First-principles data

Task: estimate the DFT (LDA) result for rhombohedral Ag2Cu3Cl4Br(11-20) surface (space group R3m) (slab thickness = 3.9 Å).
Answer: electron affinity 4.22 eV

Task: estimate the DFT-r2SCAN result for trirutile MgSb2O6(100) surface (slab thickness = 4.7 Å).
Answer: electron affinity 6.16 eV